Crystal & Symmetry & Case & Method & Result \\
\hline
V$_{2}$CaO$_{4}$ & No. 88 & - & harmonic phonons (r2SCAN+U, with PBEsol+U's Born charges) & lowest optical phonon at Γ (negative if imaginary) by r2SCAN+U 148 cm⁻¹; highest phonon at Γ without the LO shift by r2SCAN+U 661 cm⁻¹; lowest phonon among the waves that double the cell (negative if imaginary) by r2SCAN+U 56 cm⁻¹; most imaginary phonon (negative, or 0 if there is none) by r2SCAN+U 0 cm⁻¹; top of the phonon spectrum by r2SCAN+U 665 cm⁻¹; mean phonon frequency by r2SCAN+U 362 cm⁻¹ \\
CrLi$_{2}$O$_{3}$ & No. 15 & - & harmonic phonons (r2SCAN+U, with PBEsol+U's Born charges) & lowest optical phonon at Γ (negative if imaginary) by r2SCAN+U 188 cm⁻¹; mean phonon frequency by r2SCAN+U 417 cm⁻¹; zero-point energy by r2SCAN+U 77.5 meV per atom; top of the phonon spectrum by r2SCAN+U 880 cm⁻¹ \\
AuCo$_{2}$O$_{4}$H & No. 166 & - & r2SCAN+U, harmonic & lowest optical phonon at Γ (negative if imaginary) by r2SCAN+U 59 cm⁻¹; highest phonon at Γ without the LO shift by r2SCAN+U 1354 cm⁻¹; lowest phonon among the waves that double the cell (negative if imaginary) by r2SCAN+U -717 cm⁻¹; most imaginary phonon (negative, or 0 if there is none) by r2SCAN+U -744 cm⁻¹; top of the phonon spectrum by r2SCAN+U 1837 cm⁻¹ \\
ZrNi$_{3}$Y$_{4}$O$_{14}$ & No. 166 & - & r2SCAN+U, harmonic & lowest optical phonon at Γ (negative if imaginary) by r2SCAN+U 53 cm⁻¹; highest phonon at Γ without the LO shift by r2SCAN+U 744 cm⁻¹; lowest phonon among the waves that double the cell (negative if imaginary) by r2SCAN+U 58 cm⁻¹; most imaginary phonon (negative, or 0 if there is none) by r2SCAN+U 0 cm⁻¹; top of the phonon spectrum by r2SCAN+U 772 cm⁻¹; mean phonon frequency by r2SCAN+U 372 cm⁻¹ \\
V$_{3}$AlO$_{9}$ & No. 15 & element: V & r2SCAN+U, harmonic & lowest optical phonon at Γ (negative if imaginary) by r2SCAN+U 43 cm⁻¹; highest phonon at Γ without the LO shift by r2SCAN+U 1053 cm⁻¹; lowest phonon among the waves that double the cell (negative if imaginary) by r2SCAN+U 26 cm⁻¹; top of the phonon spectrum by r2SCAN+U 1067 cm⁻¹ \\
TiBO3 & C2/c & - & harmonic phonons (r2SCAN+U, with PBEsol+U's Born charges) & lowest optical phonon at Γ (negative if imaginary) by r2SCAN+U 213 cm⁻¹; highest phonon at Γ without the LO shift by r2SCAN+U 1225 cm⁻¹; lowest phonon among the waves that double the cell (negative if imaginary) by r2SCAN+U 130 cm⁻¹; most imaginary phonon (negative, or 0 if there is none) by r2SCAN+U 0 cm⁻¹; highest phonon by r2SCAN+U 1380 cm⁻¹; mean phonon frequency by r2SCAN+U 542 cm⁻¹ \\
MgMnO3 & Pnma & - & harmonic phonons (r2SCAN+U, with PBEsol+U's Born charges) & lowest optical phonon at Γ (negative if imaginary) by r2SCAN+U 85 cm⁻¹; highest phonon at Γ without the LO shift by r2SCAN+U 752 cm⁻¹; lowest phonon among the waves that double the cell (negative if imaginary) by r2SCAN+U 106 cm⁻¹; most imaginary phonon (negative, or 0 if there is none) by r2SCAN+U 0 cm⁻¹; top of the phonon spectrum by r2SCAN+U 775 cm⁻¹; mean phonon frequency by r2SCAN+U 407 cm⁻¹ \\
Ni$_{3}$CuO$_{4}$ & No. 140 & - & harmonic phonons (r2SCAN+U, with PBEsol+U's Born charges) & lowest optical phonon at Γ (negative if imaginary) by r2SCAN+U 158 cm⁻¹; highest phonon at Γ without the LO shift by r2SCAN+U 555 cm⁻¹; lowest phonon among the waves that double the cell (negative if imaginary) by r2SCAN+U 115 cm⁻¹; most imaginary phonon (negative, or 0 if there is none) by r2SCAN+U 0 cm⁻¹; top of the phonon spectrum by r2SCAN+U 583 cm⁻¹; mean phonon frequency by r2SCAN+U 316 cm⁻¹ \\
La327 & No. 11 & element: O & r2SCAN+U, harmonic & lowest optical phonon at Γ (negative if imaginary) by r2SCAN+U 36 cm⁻¹; highest phonon at Γ without the LO shift by r2SCAN+U 627 cm⁻¹; lowest phonon among the waves that double the cell (negative if imaginary) by r2SCAN+U 27 cm⁻¹; most imaginary phonon (negative, or 0 if there is none) by r2SCAN+U 0 cm⁻¹; top of the phonon spectrum by r2SCAN+U 644 cm⁻¹; mean phonon frequency by r2SCAN+U 286 cm⁻¹ \\
NiB4O7 & Cmcm & - & harmonic phonons (r2SCAN+U, with PBEsol+U's Born charges) & lowest optical phonon at Γ (negative if imaginary) by r2SCAN+U 160 cm⁻¹; highest phonon at Γ without the LO shift by r2SCAN+U 1182 cm⁻¹; lowest phonon among the waves that double the cell (negative if imaginary) by r2SCAN+U 152 cm⁻¹; most imaginary phonon (negative, or 0 if there is none) by r2SCAN+U 0 cm⁻¹; top of the phonon spectrum by r2SCAN+U 1320 cm⁻¹; mean phonon frequency by r2SCAN+U 663 cm⁻¹ \\
NiNa$_{4}$O$_{3}$ & No. 9 & element: Ni & harmonic phonons (r2SCAN+U, with PBEsol+U's Born charges) & lowest optical phonon at Γ (negative if imaginary) by r2SCAN+U 57 cm⁻¹; highest phonon at Γ without the LO shift by r2SCAN+U 569 cm⁻¹; lowest phonon among the waves that double the cell (negative if imaginary) by r2SCAN+U 49 cm⁻¹; most imaginary phonon (negative, or 0 if there is none) by r2SCAN+U 0 cm⁻¹; top of the phonon spectrum by r2SCAN+U 611 cm⁻¹; mean phonon frequency by r2SCAN+U 260 cm⁻¹ \\
hematite (ferric oxide) & - & - & harmonic phonons (r2SCAN+U, with PBEsol+U's Born charges) & lowest optical phonon at Γ (negative if imaginary) by r2SCAN+U 174 cm⁻¹; mean phonon frequency by r2SCAN+U 363 cm⁻¹; zero-point energy by r2SCAN+U 67.6 meV per atom; top of the phonon spectrum by r2SCAN+U 663 cm⁻¹; root-mean-square displacement of Fe along one axis at 0 K by r2SCAN+U 0.0384 Å; mean force constant of Fe by r2SCAN+U 244 N/m \\